Computed values

La2FeIr4Ga3 (space group P-4m2, No. 115)
functional: PET-OMat-S (machine-learned potential)
remark: not the ground state
formation energy: -0.60 eV/atom